Simulation summary

r2SCAN+rVV10 predicts that SiH2I2 adsorbed on amorphous Si₃N₄ surface with 4.3 NH₂ nm⁻² and 4.3 NH nm⁻² (supercell area of 1.16 nm²) (remark: not checked against measurements; one patch of a glass that a learned potential made; the adsorbed molecule has a nearly broken bond; the slab has a lower form) has a molecular adsorption energy (negative if bound) of -1.04 eV.